DFT results

Within r2SCAN+rVV10, a single In adatom on free-standing pristine graphene under 2% biaxial tensile strain (as adsorbed) (remark: the spin state depends on the k-mesh) is found to have a local magnetic moment on the In atom from Hirshfeld partitioning of 0.00 Bohr magnetons and a spin moment of the whole cell (N↑ − N↓) of 0.0 Bohr magnetons.